Calculated properties

crystal  method  remark  result
non-crystalline Zr₀.₅₄Ni₀.₄₆  r2SCAN  a learned potential made the glass  mass per unit volume 7.424 g/cc; average coordination number 12.2; mean bond distance 2.903 angstrom; energy of formation -0.285 eV per atom
S₀.₅Te₀.₄₂Ge₀.₀₈ glass  r2SCAN+rVV10  a learned potential made the glass  mass per unit volume 4.102 g/cc; E-modulus 16.1 GPa; average coordination number 2.26; mean bond distance 2.446 angstrom; energy of formation 0.0341 eV per atom
non-crystalline Ta₀.₅₆Cu₀.₂₆Hf₀.₁₈  r2SCAN  a learned potential made the glass  mass per unit volume 14.30 g/cc; average coordination number 12.4; mean bond distance 2.922 angstrom; energy of formation 0.126 eV per atom
glassy Si-B-Y-O-N (cation ratio Si:B:Y = 52:24:24, N/(N+O) = 0.2)  r2SCAN+rVV10  a learned potential made the glass  mass per unit volume 3.215 g/cc; E-modulus 91.4 GPa; average cation coordination number 4.34; mean bond distance 1.854 angstrom; energy of formation -2.68 eV per atom